First-principles data

Compound	Symmetry	Theory	Remark	Result
Hf2Zr2VMoNi2	I4mm, tetragonal	r²SCAN	-	energy of formation -0.21 eV per atom
ZnInGaTe2S2	P1, triclinic	PBEsol	doubtful	static permittivity 12.3